Computed values

formula	case	theory	remark	result
InGaZnO4 (amorphous, quench rate = 3 K/ps)	O atom (bonded to 2 In and 2 Zn; 3.58 Å from the defect) at an O vacancy (charge 0; the missing O was bonded to 1 Ga and 2 Zn; nearest metals Ga at 1.4 Å, Zn at 1.8 Å, Zn at 1.9 Å, Ga at 2.9 Å and Ga at 3.0 Å)	r2SCAN	such values missed their lab check; a learned potential made the glass	¹⁷O quadrupolar coupling constant C_Q -2.01 MHz; quadrupole asymmetry parameter η 0.76
gaseous CoF	name: cobalt monofluoride	r²SCAN-D4//ωB97X-D3(BJ)	not checked against measurements; a ground state's spin is unsure	vertical ionization potential 8.87 eV; first adiabatic ionization energy 8.80 eV; vertical electron affinity 1.51 eV; adiabatic electron affinity (AEA) 1.53 eV
reaction W(N(CH3)2)2* + H* → W(N(CH3)2)* + HN(CH3)2* on Si-terminated tetragonal WSi2(112)	-	rev-vdW-DF2	this method missed its lab check; only an estimate, as no saddle converged	barrier height from the separately adsorbed reactants 1.48 eV
antipolar orthorhombic (Pbca) Hf0.5Zr0.5O2 with Ti on 37.5% of the cation sites	stress-free, one quasi-random Ti12Hf10Zr10O64 cell	r²SCAN+rVV10	-	effective CN of Ti 6.5; mean bond length around Ti 2.029 angstrom; effective CN of Hf 6.8; mean bond length around Hf 2.120 angstrom; effective CN of Zr 6.8; mean bond length around Zr 2.132 angstrom
reaction Mo(CH2CHCH2)* + O* → Mo(CH2CHCH)* + OH* on the Mo(110) surface	-	r²SCAN+rVV10//rev-vdW-DF2	this method puts whole depositions too far uphill	reaction energy at infinite separation of the adsorbed species 0.88 eV
gas-phase reaction Si(nPr)4 → Si(nPr)3 + nPr	-	ωB97M-V//PBE0-D3(BJ)	-	reaction enthalpy for bond cleavage at 298 K 379.4 kJ/mol; reaction free energy at 298 K and 1 bar 316 kJ/mol; reaction free energy at 500 K and 1 bar 270 kJ/mol; reaction free energy at 700 K and 1 bar 225 kJ/mol
polar orthorhombic (Pca21) HfO2 with Al on 6.25% of the cation sites and compensating vacancies on 1.56% of the O sites, with the dopants filling adjacent cation planes in turn, normal to the polar phase's b axis	stress-free, Hf30Al2O63 cell	r2SCAN	not checked against measurements	lattice constant a 5.254 angstrom; b-axis length 5.015 angstrom; c 5.061 angstrom
SiBr2CH3* dissociation to CH3* + SiBr2* on Si-terminated TiSi2 (C54) (111)	-	harmonic transition-state theory on RPBE//rev-vdW-DF2	-	log10 of the rate constant of the forward reaction in s⁻¹ at 200 °C 3.7; log10 of the rate constant of the forward reaction in s⁻¹ at 300 °C 5.3; log10 of the rate constant of the forward reaction in s⁻¹ at 400 °C 6.4; 300 °C reverse rate constant per site at unit coverages, log10(k/s⁻¹) 8.0